DFT results

Crystal; Space group; System; Method; Remark; Computed E_g^dir [eV]
Cu2O3 (copper(III) oxide); No. 43; -; HLE16; doubtful: the gap is so narrow that the bands may be crossed or inverted; 0.073
Rb2LiCoCl6(11-20) surface; No. 164; film thickness 13.7 Å; GGA-PBEsol; -; 0.812